First-principles data

PBEsol run on Nb3SnSe2S6, sheet, in-plane strain: +1.5%, biaxial finished: mean nearest-neighbour distance = 2.500 angstrom, vertical height h between the lowest and highest atoms = 3.238 angstrom, minimum first-shell distance around Nb = 2.456 angstrom, maximum distance from Nb to its first-shell neighbors = 2.637 angstrom
PBEsol run on Ta2NbSi6 (C222, orthorhombic), under uniaxial strain of +2.4% in the [010] direction, other dimensions fixed finished: mean nearest-neighbour distance = 2.577 angstrom, minimum first-shell distance around Ta = 2.615 angstrom, maximum distance from Ta to its first-shell neighbors = 2.832 angstrom
PBEsol run on FeMoPBi (P3m1, trigonal), applied [0001]–[1-100] shear of +1.12% finished: mean nearest-neighbour distance = 2.409 angstrom, minimum first-shell distance around Mo = 2.428 angstrom, maximum distance from Mo to its first-shell neighbors = 2.922 angstrom
r2SCAN run on Cu15Al4 (P4/mmm, tetragonal), (001) in-plane biaxial strain of +4.5%, no out-of-plane cell relaxation finished: mean nearest-neighbour distance = 2.593 angstrom, minimum first-shell distance around Cu = 2.500 angstrom, maximum distance from Cu to its first-shell neighbors = 2.669 angstrom
PBE run on FeI2, sheet, in-plane strain: +1.2%, biaxial finished: mean nearest-neighbour distance = 2.843 angstrom, vertical height h between the lowest and highest atoms = 3.189 angstrom, minimum first-shell distance around I = 2.843 angstrom, maximum distance from I to its first-shell neighbors = 2.843 angstrom
PBE run on La2PbSnO6 (R-3, rhombohedral), under uniaxial strain of +2.4% in the [11-20] direction, other dimensions fixed finished: mean nearest-neighbour distance = 2.218 angstrom, minimum first-shell distance around La = 2.370 angstrom, maximum distance from La to its first-shell neighbors = 2.609 angstrom
PBEsol run on TiNiCo2Si2 (P2_1/c, monoclinic), applied [100]–[010] shear of +1.2% finished: mean nearest-neighbour distance = 2.297 angstrom, minimum first-shell distance around Ti = 2.567 angstrom, maximum distance from Ti to its first-shell neighbors = 2.783 angstrom
PBEsol run on ZnGeN2 (P3m1, trigonal), lattice fixed to that of ZnSiN2 finished: mean nearest-neighbour distance = 1.826 angstrom, mean first-shell distance at the Ge site = 1.744 angstrom